We ran r2SCAN on HSE06 geometries on a pair made of a silicon-on-carbon antisite defect and interstitial carbon (Si_C–C_i) in 4H-silicon carbide (4H polytype, charge +1, spin 1/2, on the quasi-cubic site of C, about Cs symmetry, nucleus: C with 1 C at 1.43 Å and 3 Si at 1.80 to 1.91 Å, part of the defect and with the most spin) (remark: this charge is never the stable one; in a test radical the isotropic part was over 25% off the all-electron value) and found that its ¹³C isotropic hyperfine parameter a_iso is 114 MHz and its b(¹³C) (where A∥ = a + 2b) is 58.2 MHz.